At the DFT-r2SCAN level, Hf2MnSi2 (space group C2/m) shows a largest atomic moment of 2.60 μB, a magnetisation of 0.00 T, a size of the spin polarisation at Fermi level of 0.00 % and a lead of parallel spins over the best other order of -10 meV per magnetic atom.
At the AFQMC on cohesion (with the RPA's size correction) level, KSbS2 (space group C2/c) shows a cohesive energy by AFQMC of 3.275 eV per atom and a share of the cohesive energy that comes from correlation of 50 %.
According to DFT-HSE06, Ag2Ga2Te3S (space group C2) has a calculated band gap of 1.37 eV.
According to r2SCAN+U, Mg11Mn2O13 (space group Immm) has a bulk modulus of 165 GPa.